According to SevenNet-l3i5 (machine-learned potential), Ca$_3$Ga$_3$Si$_2$SbO$_{14}$ [#150] (biaxially strained by +3% in the (0001) plane, cell otherwise fixed) has an energy relative to the unstrained cell of 14.66 meV/atom and a mean in-plane stress, positive in tension of 5.783 GPa.
According to HLE16, Li$_9$NSe$_3$ [#221] has an extinction coefficient at 193 nm of 1.702, a long-wavelength refractive index (mean over directions) of 2.009 and a birefringence (extraordinary less ordinary index) of 0.000.
According to SevenNet-0 (machine-learned potential), MgNb$_2$C [#160] has a volume of 16.0 Å³ per atom.
According to HSE06+D3, InSb3S2Te4 [Pm] (+1% biaxial strain in the (001) plane) has a lattice constant a of 7.271 Å, a lattice constant b of 4.163 Å, a lattice constant c of 10.31 Å, a density of 5.742 g/cm³, a mean distance to the nearest neighbour of 2.736 Å and a shortest distance from In to its first shell of neighbours of 2.514 Å.